DFT results

compound, case, functional, remark, "Fermi contact coupling of 17O at the atom carrying the most spin, charge state +1 [MHz]"
O_i point defect near the interface of a-ZrO2 on a-Al2O3, "at a depth of 0.9 Å in amorphous Al2O3 from interface 1, bonded to 2 Al + 1 Zr for q = +2 and to 3 Al for q = -2", hybrid DFT (HSE06), one site in one model; the defect moves or rebonds away from this site; this method missed its lab check, -56.5